## P42/mnm IrO2(110) on Pm-3m BaSnO3(100)
r2SCAN+rVV10 results
remark: this method failed a lab check: work of separation
work of separation: 2.06 J/m²

## I4/mmm In(101) deposited on C2/m Sr2Ru3O10(100)
r2SCAN+rVV10 results
work of separation: 1.84 J/m²
shortest distance across: 2.06 Å
contact potential: -0.163 eV

## Pnma NdRhO3(100) deposited on R-3c Al2O3(11-23)
r2SCAN+rVV10 results
work of separation: 1.97 J/m²
shortest distance across: 1.75 Å
interface dipole: -0.534 eV

## P21/c Ag2SiS3(001) on Fd-3m Ge(100)
r2SCAN+rVV10 results
work of separation: 0.817 J/m²
shortest distance across: 2.46 Å
interface dipole: -0.149 eV

## I-42d AgAlTe2(110) deposited on P42/mnm MgF2(100)
r2SCAN+rVV10 results
work of separation: 0.451 J/m²
shortest distance across: 1.84 Å
interface dipole: 0.00319 eV

## Pd(111)/Mo-terminated MoC(0001) (tungsten carbide structure) interface
r2SCAN+rVV10 results
work of separation: 4.81 J/m²
work of adhesion (at most twice the metal's surface energy): 3.78 J/m²
contact angle: 0 degrees
spacing: 2.23 Å

## Fm-3m Al(111) deposited on Immm Na2PtO2(011)
r2SCAN+rVV10 results
remark: this method failed a lab check: work of separation
work of separation: 0.704 J/m²

## Pm-3m RbMnF3(111) deposited on 4H SiC(10-10)
r2SCAN+rVV10 results
work of separation: 1.93 J/m²
shortest distance across: 1.63 Å
interface dipole: 0.344 eV

## I-42d CaGeN2(001) on F-43m BeTe(100)
r2SCAN+rVV10 results
work of separation: 2.03 J/m²
shortest distance across: 1.55 Å
interface dipole: -1.89 eV

## Pnma TiSi(110) on I-42d AgAlTe2(110)
r2SCAN+rVV10 results
remark: this method failed a lab check: work of separation
work of separation: 1.09 J/m²

## C2/m NbTe2(20-1) deposited on F-43m CdTe(110)
r2SCAN+rVV10 results
remark: this method failed a lab check: work of separation
work of separation: 0.214 J/m²

## P-62m TaN(10-11) deposited on Pm-3m CsPbF3(100)
r2SCAN+rVV10 results
remark: this method failed a lab check: work of separation
work of separation: 1.25 J/m²

## P4/mbm Hf3Si2(100) deposited on Pm-3m Cu3Au(110)
r2SCAN+rVV10 results
work of separation: 3.44 J/m²
shortest distance across: 2.39 Å
contact potential: -1.05 eV

## P4/nmm HfSiS(001) deposited on C2/m TaAs2(10-1), coincidence cell 2
r2SCAN+rVV10 results
work of separation: 0.529 J/m²
shortest distance across: 2.91 Å
contact potential: -0.349 eV

## Fm-3m TiC(100) deposited on R3m MoS2(0001)
r2SCAN+rVV10 results
remark: this method failed a lab check: work of separation
work of separation: 0.517 J/m²

## I4mm BaSrTi2O6(100) [perovskite (110)] on P42/mnm SnO2(100)
r2SCAN+rVV10 results
work of separation: 1.86 J/m²
shortest distance across: 2.02 Å
interface dipole: -1.86 eV